Calculated properties

dissociation of Al(Me-amd)(CH₃)₂* into Al(CH₃)₂* and Me-amd* on Ni₂Al₃(101̄1) with Al termination, Me-amd: N,N'-dimethylacetamidinate by optB88-vdW//rev-vdW-DF2 (remark: the same calculation in rev-vdW-DF2 missed its lab check) => activation barrier relative to the adsorbed reactant 0.62 eV, apparent activation barrier, referenced to the gas-phase reactant -1.80 eV
the reaction H2O* → OH* + H* on Mo(110) precovered with 2.3 (EtCp) per nm², 1.75 nm² cell by optB88-vdW//rev-vdW-DF2 (remark: the same calculation in rev-vdW-DF2 missed its lab check on clean surfaces' barriers) => activation barrier relative to the adsorbed reactant 0.26 eV, reverse barrier referenced to the products adsorbed separately 1.84 eV
cleavage of fluorine from surface-bound Al(CH₃)F, with Al(CH₃) and F both staying adsorbed, on NiAl(100) terminated by aluminum by optB88-vdW//rev-vdW-DF2 (remark: the same calculation in rev-vdW-DF2 missed its lab check) => activation barrier relative to the adsorbed reactant 0.35 eV
decomposition of surface-bound IrF₆ to surface-bound IrF₅ and F on Ir(211) with 3.7 coadsorbed B atoms per nm², slab area 1.09 × 10⁻¹⁴ cm² per cell by RPBE//rev-vdW-DF2 (remark: further bonds break past the saddle) => activation barrier relative to the adsorbed reactant 0.04 eV, apparent activation barrier, referenced to the gas-phase reactant -3.05 eV
the reaction Rh(C2H4)2(Cp)* → Rh(C2H4)(Cp)* + C2H4* on Rh(211) precovered with 7.9 NH per nm², 1.78 nm² cell by RPBE//rev-vdW-DF2 (remark: the layer rearranges into a higher form than its reference, and a lower one may exist; the reactant is unbound in this method, so this means little) => activation barrier relative to the adsorbed reactant 2.70 eV
reaction Co(iPr-dad)2* → Co(CH3CH(CH3)NCHCNCH(CH3)CH3)(iPr-dad)* + H* on Si-terminated CoSi2(111) precovered with 4.0 I per nm², 1.49 nm² cell, iPr-dad: 1,4-diisopropyl-1,4-diazabutadiene by optB88-vdW//rev-vdW-DF2 (remark: the same calculation in rev-vdW-DF2 missed its lab check on clean surfaces' barriers) => activation barrier relative to the adsorbed reactant 1.25 eV, apparent activation barrier, referenced to the gas-phase reactant -0.42 eV, change in apparent activation energy relative to the clean surface, both measured from the gas phase 0.36 eV
CO_ad → Cad + O_ad on Al/Ru-terminated RuAl(110) by rev-vdW-DF2 (remark: this method missed its lab check) => activation barrier relative to the adsorbed reactant 1.72 eV, apparent activation barrier, referenced to the gas-phase reactant -0.53 eV
RuCl₄* dissociation to RuCl₃* + Cl* on Cl/Ru(0001) with an initial coverage of 5.9 Cl atoms/nm², slab area 1.02 × 10⁻¹⁴ cm² per cell by optB88-vdW//rev-vdW-DF2 (remark: the same calculation in rev-vdW-DF2 missed its lab check on clean surfaces' barriers; an adsorbed state may be short-lived; the barrier may be too high, as the path starts above the reactants' lowest state; only an estimate, as no saddle converged) => activation barrier relative to the adsorbed reactant 0.58 eV
adsorbed CHCCHC → adsorbed CCHCC + adsorbed H on θ-CuAl₂(101) with Al/Cu termination by optB88-vdW//rev-vdW-DF2 (remark: the same calculation in rev-vdW-DF2 missed its lab check) => activation barrier relative to the adsorbed reactant 1.61 eV
the reaction SiH3N(CH3)2* → N(CH3)2* + SiH3* on Ni/Si-terminated NiSi(111) precovered with 1.7 CH2CHCH2 per nm², 1.16 nm² cell by rev-vdW-DF2 (remark: this method missed its lab check on clean surfaces' barriers; an adsorbed state may be short-lived) => activation barrier relative to the adsorbed reactant 0.20 eV
the reaction Mo(C6H6)2* → Mo(C6H6)* + C6H6* on Si-terminated tetragonal MoSi2(112) precovered with 4.8 CH3 per nm², 1.65 nm² cell by rev-vdW-DF2 (remark: this method missed its lab check on clean surfaces' barriers; the barrier may be too high, as the path starts above the reactants' lowest state; the layer rearranges into a higher form than its reference, and a lower one may exist; the path may rise further; only an estimate, as no saddle converged) => activation barrier relative to the adsorbed reactant 0.84 eV, apparent activation barrier, referenced to the gas-phase reactant 0.27 eV
Cl loss from SiHCl₃* to give SiHCl₂* and Cl* on the Si-terminated (110) facet of Mo₃Si already carrying 5.9 I adatoms per nm², slab area 1.35 × 10⁻¹⁴ cm² per cell by rev-vdW-DF2 (remark: this method missed its lab check on clean surfaces' barriers; the layer rearranges into a higher form than its reference, and a lower one may exist; only an estimate, as no saddle converged) => activation barrier relative to the adsorbed reactant 1.93 eV, apparent activation barrier, referenced to the gas-phase reactant 1.63 eV